First-principles data

| compound | symmetry | case | functional | remark | result |
|---|---|---|---|---|---|
| ordered Si0.5Sn0.5 | P3m1, #156 | - | PBEsol | - | a-axis lattice constant 4.206 Å; unit-cell edge length c 21.01 Å |
| MnPdGe | P-62m | Co substituting for Mn, 1 in 9 | PBEsol | - | a-axis lattice constant 6.956 Å; unit-cell edge length c 3.029 Å; ⟨d_NN⟩ (dopant site, 13-fold coordination) 2.756 Å; ΔV_atom/V_atom -0.350 % |
| HgZnSeTe | P2 | - | PBEsol | - | a-axis lattice constant 7.313 Å; b 4.273 Å; unit-cell edge length c 9.600 Å |
| B1 lead monoselenide | - | As at the Se position, substitution level 1/16 | PBE | - | a-axis lattice constant 6.203 Å; ⟨d_NN⟩ (dopant site, 6-fold coordination) 3.038 Å; ΔV_atom/V_atom -0.741 % |
| L12 Fe3Ni | - | - | PBEsol | - | a-axis lattice constant 3.501 Å; mass density 8.752 g/cm^3; avg. NN distance r_NN 2.476 Å; shortest interatomic distance 2.476 Å |
| Sn2S3Se | P3m1 | under -1% of biaxial strain in the (0001) plane | PBE+D3(BJ) | - | a-axis lattice constant 3.669 Å; unit-cell edge length c 11.79 Å |
| ordered Sn0.125Si0.875 | P-4m2, #115 | - | r2SCAN | - | a-axis lattice constant 3.939 Å; unit-cell edge length c 11.19 Å |
| Sr2LaRuO6 | R-3, #148 | Sc at the La position, substitution level 1/4 | PBEsol | not the ground state | a-axis lattice constant 5.844 Å; unit-cell edge length c 14.09 Å; ⟨d_NN⟩ (dopant site, 6-fold coordination) 2.119 Å; ΔV_atom/V_atom -4.301 % |
| Ga4As3N | P-43m, #215 | Se at the As position, substitution level 1/12 | PBEsol | - | a-axis lattice constant 5.382 Å; ⟨d_NN⟩ (dopant site, 4-fold coordination) 2.525 Å; ΔV_atom/V_atom 0.614 % |
| ordered Cd0.75Zn0.25S0.75Se0.25 | Pm, #6 | Li at the Zn position, substitution level 1/4 | PBEsol | - | a-axis lattice constant 6.700 Å; b 4.076 Å; unit-cell edge length c 7.085 Å; ⟨d_NN⟩ (dopant site, 4-fold coordination) 2.450 Å; ΔV_atom/V_atom -0.046 % |
| 2H-MoS2 | P63/mmc | In substituting for Mo, 1 in 8 | PBE+D3(BJ) | - | a-axis lattice constant 3.222 Å; unit-cell edge length c 11.91 Å; ⟨d_NN⟩ (dopant site, 6-fold coordination) 2.542 Å; ΔV_atom/V_atom 3.336 % |
| Ga2AlAs3 | Imm2 | - | PBEsol | - | a-axis lattice constant 4.025 Å; b 12.07 Å; unit-cell edge length c 5.684 Å; mass density 4.705 g/cm^3; avg. NN distance r_NN 2.461 Å; shortest interatomic distance 2.458 Å |
| HfNiSi4 | R-3m, #166 | - | PBEsol | - | a-axis lattice constant 3.676 Å; unit-cell edge length c 23.56 Å; mass density 6.316 g/cm^3; avg. NN distance r_NN 2.373 Å; shortest interatomic distance 2.274 Å |
| TiSi5C6 | P3m1, #156 | Sc at the Ti position, substitution level 1/4 | PBE | - | a-axis lattice constant 3.143 Å; unit-cell edge length c 15.58 Å; ⟨d_NN⟩ (dopant site, 4-fold coordination) 2.129 Å; ΔV_atom/V_atom 0.923 % |
| TiMoS4 | Cm | - | r²SCAN+D3(BJ) | - | a-axis lattice constant 5.621 Å; b 3.244 Å; unit-cell edge length c 12.19 Å; mass density 4.115 g/cm^3; avg. NN distance r_NN 2.412 Å; average distance between Mo and its 6 nearest neighbours 2.417 Å |
| ordered In0.125Ga0.875As | P1, #1 | - | PBEsol | - | a-axis lattice constant 7.766 Å; b 8.055 Å; unit-cell edge length c 12.54 Å |